Calculated properties

compound; space group; case; method; calculated highest occupied to lowest unoccupied eigenvalue gap [eV]
Ta7NbC4; P3m1; neutral Ta vacancy (site 7 of 7), 48-atom cell; hybrid DFT (HSE06); 0.000
ordered Ga0.875Al0.125Se0.875S0.125; P3m1; Si incorporated on the Ga sublattice (site 4 of 7), 1 in 21; r2SCAN+rVV10; 0.000
ordered Sn0.25Ge0.125Si0.625; P3m1; Ga incorporated on the Ge sublattice (site 2 of 2), 1 in 6; DFT (r2SCAN); 0.000
CsRb2Ag3Bi2; R-3m; Hg substituting for Ag, 1 in 12; hybrid DFT (HSE06); 0.000